Computed values

crystal	space group	functional	remark	E_f [eV per atom]
LaSi2NbO8	I-4m2	PBE	doubtful: it includes the strain energy of another functional's geometry	-2.7